First-principles data

Formula & Symmetry & Theory & Result \\
\hline
silver gold telluride (Ag4AuTe5) & #87 & r2SCAN+rVV10 & Ag 4d contribution to N(E$_{F}$) in states per eV per Ag atom 0.15; Au 5d contribution to N(E$_{F}$) in states per eV per Au atom 0.19; Te 5s contribution to N(E$_{F}$) in states per eV per Te atom 0.012; Te 5p contribution to N(E$_{F}$) in states per eV per Te atom 0.76 \\
La$_{3}$Au$_{5}$Zn$_{6}$ & Immm & DFT (r2SCAN) & La 5d contribution to N(E$_{F}$) in states per eV per La atom 0.94; La 4f contribution to N(E$_{F}$) in states per eV per La atom 0.12; Au 5d contribution to N(E$_{F}$) in states per eV per Au atom 0.056; Zn 3d contribution to N(E$_{F}$) in states per eV per Zn atom 0.007 \\
La$_{4}$CNF$_{2}$ & P2/m & DFT (r2SCAN) & La 5d contribution to N(E$_{F}$) in states per eV per La atom 0.60; La 4f contribution to N(E$_{F}$) in states per eV per La atom 0.099; C 2p contribution to N(E$_{F}$) in states per eV per C atom 0.057; N 2p contribution to N(E$_{F}$) in states per eV per N atom 0.028; F 2p contribution to N(E$_{F}$) in states per eV per F atom 0.026 \\
Sc$_{6}$SbSe$_{2}$S$_{3}$ & C2/m & DFT (r2SCAN) & Sc 3d contribution to N(E$_{F}$) in states per eV per Sc atom 0.75; Sb 5s contribution to N(E$_{F}$) in states per eV per Sb atom 0.004; Sb 5p contribution to N(E$_{F}$) in states per eV per Sb atom 0.12; Se 4p contribution to N(E$_{F}$) in states per eV per Se atom 0.059; S 3p contribution to N(E$_{F}$) in states per eV per S atom 0.036 \\
TiPd$_{9}$Zn$_{2}$ & P4/mmm & DFT (r2SCAN) & Ti 3d contribution to N(E$_{F}$) in states per eV per Ti atom 0.70; Pd 4d contribution to N(E$_{F}$) in states per eV per Pd atom 0.86; Zn 3d contribution to N(E$_{F}$) in states per eV per Zn atom 0.014 \\
MnFe$_{3}$B$_{4}$ & Pmm2 & DFT (r2SCAN) & Mn 3d contribution to N(E$_{F}$) in states per eV per Mn atom 0.58; Fe 3d contribution to N(E$_{F}$) in states per eV per Fe atom 0.73; B 2p contribution to N(E$_{F}$) in states per eV per B atom 0.13 \\
ScTiB$_{4}$ & Immm & DFT (r2SCAN) & Sc 3d contribution to N(E$_{F}$) in states per eV per Sc atom 0.34; Ti 3d contribution to N(E$_{F}$) in states per eV per Ti atom 0.61; B 2p contribution to N(E$_{F}$) in states per eV per B atom 0.073 \\
Hf$_{6}$CuAl$_{2}$ & P$\bar{6}$2m & DFT (r2SCAN) & Hf 5d contribution to N(E$_{F}$) in states per eV per Hf atom 0.86; Cu 3d contribution to N(E$_{F}$) in states per eV per Cu atom 0.11; Al 3p contribution to N(E$_{F}$) in states per eV per Al atom 0.22 \\
BaPd2InGa & P4/nmm & DFT (r2SCAN) & Ba 5d contribution to N(E$_{F}$) in states per eV per Ba atom 0.56; Pd 4d contribution to N(E$_{F}$) in states per eV per Pd atom 0.22; In 5s contribution to N(E$_{F}$) in states per eV per In atom 0.097; In 5p contribution to N(E$_{F}$) in states per eV per In atom 0.66; Ga 4s contribution to N(E$_{F}$) in states per eV per Ga atom 0.043; Ga 4p contribution to N(E$_{F}$) in states per eV per Ga atom 0.71 \\
Ba3SrGa3 & P63/mmc & DFT (r2SCAN) & Ba 5d contribution to N(E$_{F}$) in states per eV per Ba atom 0.68; Sr 4d contribution to N(E$_{F}$) in states per eV per Sr atom 0.33; Ga 4s contribution to N(E$_{F}$) in states per eV per Ga atom 0.013; Ga 4p contribution to N(E$_{F}$) in states per eV per Ga atom 0.41 \\
Sr$_{6}$Ag$_{2}$Au & P2$_{1}$/c & DFT (r2SCAN) & Sr 4d contribution to N(E$_{F}$) in states per eV per Sr atom 0.72; Ag 4d contribution to N(E$_{F}$) in states per eV per Ag atom 0.021; Au 5d contribution to N(E$_{F}$) in states per eV per Au atom 0.028 \\
BaNi$_{3}$As$_{3}$ & Pm$\bar{3}$n & DFT (r2SCAN) & Ba 5d contribution to N(E$_{F}$) in states per eV per Ba atom 0.31; Ni 3d contribution to N(E$_{F}$) in states per eV per Ni atom 0.82; As 4s contribution to N(E$_{F}$) in states per eV per As atom 0.066; As 4p contribution to N(E$_{F}$) in states per eV per As atom 0.57 \\
HfTa$_{4}$B$_{6}$ & Cmmm & DFT (r2SCAN) & Hf 5d contribution to N(E$_{F}$) in states per eV per Hf atom 0.18; Ta 5d contribution to N(E$_{F}$) in states per eV per Ta atom 0.29; B 2p contribution to N(E$_{F}$) in states per eV per B atom 0.041 \\
PuWB3 & P21/m & DFT (r2SCAN) & Pu 6d contribution to N(E$_{F}$) in states per eV per Pu atom 0.25; Pu 5f contribution to N(E$_{F}$) in states per eV per Pu atom 0.89; W 5d contribution to N(E$_{F}$) in states per eV per W atom 0.48; B 2p contribution to N(E$_{F}$) in states per eV per B atom 0.10 \\
Ba$_{2}$CuGa$_{7}$ & P4mm & DFT (r2SCAN) & Ba 5d contribution to N(E$_{F}$) in states per eV per Ba atom 0.31; Cu 3d contribution to N(E$_{F}$) in states per eV per Cu atom 0.11; Ga 4s contribution to N(E$_{F}$) in states per eV per Ga atom 0.043; Ga 4p contribution to N(E$_{F}$) in states per eV per Ga atom 0.26 \\
Ca$_{2}$RhPt$_{3}$Si$_{4}$ & P$\bar{4}$m2 & DFT (r2SCAN) & Ca 3d contribution to N(E$_{F}$) in states per eV per Ca atom 0.30; Rh 4d contribution to N(E$_{F}$) in states per eV per Rh atom 0.35; Pt 5d contribution to N(E$_{F}$) in states per eV per Pt atom 0.18; Si 3p contribution to N(E$_{F}$) in states per eV per Si atom 0.31 \\
HfZrTiNi$_{4}$As$_{4}$ & Pm & DFT (r2SCAN) & Hf 5d contribution to N(E$_{F}$) in states per eV per Hf atom 0.27; Zr 4d contribution to N(E$_{F}$) in states per eV per Zr atom 0.30; Ti 3d contribution to N(E$_{F}$) in states per eV per Ti atom 0.63; Ni 3d contribution to N(E$_{F}$) in states per eV per Ni atom 0.22; As 4s contribution to N(E$_{F}$) in states per eV per As atom 0.007; As 4p contribution to N(E$_{F}$) in states per eV per As atom 0.078 \\
Ti$_{5}$AuSn$_{3}$ & Ima2 & DFT (r2SCAN) & Ti 3d contribution to N(E$_{F}$) in states per eV per Ti atom 1.06; Au 5d contribution to N(E$_{F}$) in states per eV per Au atom 0.11; Sn 5s contribution to N(E$_{F}$) in states per eV per Sn atom 0.008; Sn 5p contribution to N(E$_{F}$) in states per eV per Sn atom 0.081 \\
Ni$_{2}$ZnIn & Fm$\bar{3}$m & DFT (r2SCAN) & Ni 3d contribution to N(E$_{F}$) in states per eV per Ni atom 0.65; Zn 3d contribution to N(E$_{F}$) in states per eV per Zn atom 0.011; In 5s contribution to N(E$_{F}$) in states per eV per In atom 0.056; In 5p contribution to N(E$_{F}$) in states per eV per In atom 0.40 \\
HfZrAl$_{2}$ & P4/mmm & DFT (r2SCAN) & Hf 5d contribution to N(E$_{F}$) in states per eV per Hf atom 0.99; Zr 4d contribution to N(E$_{F}$) in states per eV per Zr atom 0.92; Al 3p contribution to N(E$_{F}$) in states per eV per Al atom 0.25 \\
NiRhZnIn & Pmmm & DFT (r2SCAN) & Ni 3d contribution to N(E$_{F}$) in states per eV per Ni atom 0.25; Rh 4d contribution to N(E$_{F}$) in states per eV per Rh atom 0.33; Zn 3d contribution to N(E$_{F}$) in states per eV per Zn atom 0.008; In 5s contribution to N(E$_{F}$) in states per eV per In atom 0.045; In 5p contribution to N(E$_{F}$) in states per eV per In atom 0.19 \\
V$_{4}$WFe & P4/mmm & DFT (r2SCAN) & V 3d contribution to N(E$_{F}$) in states per eV per V atom 0.68; W 5d contribution to N(E$_{F}$) in states per eV per W atom 0.57; Fe 3d contribution to N(E$_{F}$) in states per eV per Fe atom 0.22 \\
LaScSb & P4/nmm & r2SCAN+rVV10 & La 5d contribution to N(E$_{F}$) in states per eV per La atom 0.46; La 4f contribution to N(E$_{F}$) in states per eV per La atom 0.067; Sc 3d contribution to N(E$_{F}$) in states per eV per Sc atom 0.95; Sb 5s contribution to N(E$_{F}$) in states per eV per Sb atom 0.007; Sb 5p contribution to N(E$_{F}$) in states per eV per Sb atom 0.062 \\
Sc$_{8}$CN$_{3}$ & R$\bar{3}$m & DFT (r2SCAN) & Sc 3d contribution to N(E$_{F}$) in states per eV per Sc atom 0.81; C 2p contribution to N(E$_{F}$) in states per eV per C atom 0.049; N 2p contribution to N(E$_{F}$) in states per eV per N atom 0.027 \\